Simulation summary

## GeO2 (P42/nmc)
r2SCAN+rVV10 results
calculated direct gap E$_g$,dir: 2.768 eV
measured: GeO2 (rutile, P42/mnm): band gap 4.68 eV